CaSmHf8C3N7 (P2/m) by r²SCAN (remark: 4f moments left out) → net spin moment 0.0 μB/atom